- interstitial In near the interface of amorphous HfO2 on amorphous In3GaZn2O8, 5.3 Å into the amorphous HfO2 from interface 1, bonded to 6 O at charge +3, bonded to 1 Hf + 4 O at charge +1: HISS (remark: one site in one model; one charge is only metastable; includes a wider rearrangement of the stack; the defect moves or rebonds away from this site; not converged with the cell's size; its depth differs with its charge; the same calculation in HSE06 missed its lab check) transition level above valence band of amorphous In3GaZn2O8 (+3/+2) 3.23 eV
- C on O's site with added H near the interface of amorphous Al2O3 on amorphous In3GaZn2O8, 2.3 Å into the amorphous In3GaZn2O8 from interface 1: HISS (remark: one site in one model; one charge is only metastable; the glass itself may hold the carrier; includes a wider rearrangement of the stack; its depth differs with its charge; the same calculation in HSE06 missed its lab check) transition level above valence band of amorphous In3GaZn2O8 (+1/0) 3.24 eV